First-principles data

Q: What does HSE06 give for the (11-20) surface of SrRuOsO6 in P312 (7.9 Å film) (remark: doubtful)?
A: The ionization energy is 5.82 eV.

Q: What does GGA-PBEsol give for the (010) surface of Mg2CdS2Se in Cmc21 (3.6 Å film)?
A: The ionization energy is 6.15 eV.